{"formula": "(101) surface of α-cristobalite SiO₂ with 4.9 Q³ silanols/nm²", "case": "band of the O-H stretch of weakly hydrogen-bonded OH bonded to Si (the 2nd highest in wavenumber of 3 such; one mode per cell) at the reacting site after the step Hf-O-H* + ZrCl4 → Hf-O-ZrCl3* + HCl (earlier: HfCl4 binds at O-H and loses Cl as HCl, then H2O replaces the grafted group's Cl with OH, releasing HCl (three times)), 1.6 nm² per periodic cell", "xc": "DFT-PBEsol", "remark": "not checked against measurements; the product may have lower forms", "infrared intensity (per cell, field normal to the surface) [km/mol]": 210}
{"formula": "uncovered (111) face of iridium", "case": "band of the C-C stretch of CH bonded to two C and Pt (the 2nd highest in wavenumber of 3 such; one mode per cell) at the reacting site after the step Pt(MeCp)Me3 → C9H15Pt* + H* (Pt(MeCp)Me3 dissociates at a C-H bond of the ring's methyl), 1.0 nm² per periodic cell", "xc": "rev-vdW-DF2", "remark": "not checked against measurements; the product may have lower forms", "infrared intensity (per cell, field normal to the surface) [km/mol]": 3.1}
{"formula": "bare GaN(10-10)", "case": "band of the skeletal bend at N bonded to two C, Ga and Hf (mixed with the skeletal bend at Ga bonded to four N; one mode per cell) at the reacting site after the step Hf(NMe2)4 → Hf(NMe2)3* + NMe2*, 1.0 nm² cell", "xc": "DFT-PBEsol", "remark": "not checked against measurements; the product may have lower forms", "infrared intensity (per cell, field normal to the surface) [km/mol]": 0.2}
{"formula": "hydroxylated (0001) surface of α-Al₂O₃ at a bridging OH coverage of 15.3 nm⁻²", "case": "band of the wag of CH2 bonded to C and Zn (mixed with the rock of CH3 bonded to C; one mode per cell) at the reacting site after the step O-SiMe3* + ZnEt2 → O-ZnEt* + SiMe3Et (earlier: SiMe3(NMe2) binds at O-H and loses NMe2 as HNMe2), 1.4 nm² per periodic cell", "xc": "rev-vdW-DF2", "remark": "not checked against measurements; the product may have lower forms", "infrared intensity (per cell, field normal to the surface) [km/mol]": 0.2}
{"formula": "β-Si₃N₄(0001) surface terminated with 6.0 NH₂ and 6.0 NH per nm²", "case": "band of the antisymmetric N-C stretch of CH3 bonded to N (one mode per cell) at the reacting site after the step N-H* + Mo(NtBu)2(NMe2)2 → N-Mo(NtBu)2(NMe2)* + HNMe2, 1.5 nm² per periodic cell", "xc": "DFT-PBEsol", "remark": "not checked against measurements; the product may have lower forms", "infrared intensity (per cell, field normal to the surface) [km/mol]": 0.0}
{"formula": "Ru(0001) + 1/4 ML O (hcp hollows, 2×2)", "case": "band of the antisymmetric C-H stretch of CH3 bonded to Al (2 modes per cell) at the reacting site after the step AlMe3 → AlMe2* + Me*, 1.0 nm² per periodic cell", "xc": "rev-vdW-DF2", "remark": "not checked against measurements; the product may have lower forms", "infrared intensity (per cell, field normal to the surface) [km/mol]": 2.6}
{"formula": "Si(110) covered with hydrogen except at the reacting site", "case": "band of the antisymmetric Si-H stretch of SiH3 bonded to Si (one mode per cell) at the reacting site after the step Si2H6(g) → SiH3* + SiH3* (at two bonded surface atoms (bare Si and bare Ge)), 1.3 nm² per periodic cell", "xc": "DFT-PBEsol", "remark": "not checked against measurements; the product may have lower forms; rough, from few k-points", "infrared intensity (per cell, summed over both in-plane directions) [km/mol]": 68}
{"formula": "fluorinated hexagonal La2O3(0001), with 15.0 F per nm²", "case": "band of the antisymmetric La-F stretch of F bonded to three La (mixed with the antisymmetric La-F stretch of F bonded to four La; La-F stretch of F bonded to three La; 4 modes per cell), 1.2 nm² per periodic cell", "xc": "r2SCAN+rVV10", "remark": "not checked against measurements; one of several forms of this termination; less sure, as it couples to atoms that were held", "infrared intensity (per cell, field normal to the surface) [km/mol]": 5.5}
{"formula": "uncovered (110) face of tungsten", "case": "band of the C-O stretch of O bonded to C and W (mixed with the antisymmetric deformation of CH3 bonded to C; the higher in wavenumber of 2 such; one mode per cell) at the reacting site after the step Ru(dmbd)(CO)3 → Ru(dmbd)(CO)2* + CO* (dmbd = 2,3-dimethylbutadiene), 1.1 nm² per periodic cell", "xc": "r2SCAN+rVV10", "remark": "not checked against measurements; the product may have lower forms", "infrared intensity (per cell, field normal to the surface) [km/mol]": 12}
{"formula": "uncovered (111) face of silver", "case": "band of the symmetric N-C stretch of CH3 bonded to N (one mode per cell) at the reacting site after the step SiMe3(NMe2) → SiMe3* + NMe2*, 1.2 nm² per periodic cell", "xc": "rev-vdW-DF2", "remark": "not checked against measurements; the product may have lower forms", "infrared intensity (per cell, field normal to the surface) [km/mol]": 13}
{"formula": "uncovered (111) face of aluminum", "case": "band of the C-C stretch of CH bonded to two C and Ru (the lower in wavenumber of 2 such; one mode per cell) at the reacting site after the step RuCp2 → Ru(C5H5)* + C5H5*, 1.1 nm² per periodic cell", "xc": "r2SCAN+rVV10", "remark": "not checked against measurements; the product may have lower forms", "infrared intensity (per cell, field normal to the surface) [km/mol]": 2.9}
{"formula": "amorphous InGaZnO₄ with a surface OH density of 6.9 nm⁻²", "case": "band of the antisymmetric Zn-O stretch of O bonded to Hf and two Zn (one mode per cell) at the reacting site before the step O-H* + O-HfCl3* → (O)2HfCl2* + HCl (earlier: HfCl4 binds at O-H and loses Cl as HCl), 1.2 nm² per periodic cell", "xc": "r2SCAN+rVV10", "remark": "not checked against measurements; one small patch, and a learned potential made the glass; less sure, as it couples to atoms that were held", "infrared intensity (per cell, field normal to the surface) [km/mol]": 0.8}
{"formula": "hydroxylated m-HfO₂(-111) surface (OH coverage: 2.3 nm⁻² terminal, 2.3 nm⁻² bridging)", "case": "band of the skeletal bend at Si bonded to C, two Cl and two O (one mode per cell) at the reacting site after the step O-H* + Si(nPr)Cl3 → O-Si(nPr)Cl2* + HCl, 1.3 nm² per periodic cell", "xc": "r2SCAN+rVV10", "remark": "not checked against measurements; the product may have lower forms", "infrared intensity (per cell, field normal to the surface) [km/mol]": 0.0}